First-principles data

| crystal | symmetry | case | functional | result |
|---|---|---|---|---|
| NbSe2Te2Zr | P2/m, no. 10 | - | SOGGA | mean density of states in a window of roughly ±0.4 eV centred on E_F 0.550 states/eV per atom |
| SrPtCuAs2 (strontium platinum copper arsenide) | P4/nmm, no. 129 | neutral Cu vacancy, 30-atom host supercell | hybrid DFT (HSE06) | mean density of states in a window of roughly ±0.4 eV centred on E_F 0.264 states/eV per atom |
| Sr2CaPt7Si2 | C2/m | - | HSE12 | mean density of states in a window of roughly ±0.4 eV centred on E_F 0.259 states/eV per atom |
| TaMn3Ni12 | P4/mmm | Fe substituting for Ni (site 3 of 5), 8.33% Fe | AM05 | mean density of states in a window of roughly ±0.4 eV centred on E_F 1.010 states/eV per atom; spin polarisation in the vicinity of the Fermi level 17.25 %; total spin magnetic moment of the cell 14.4 μ_B; largest local magnetic moment (spin contribution) 3.252 μ_B |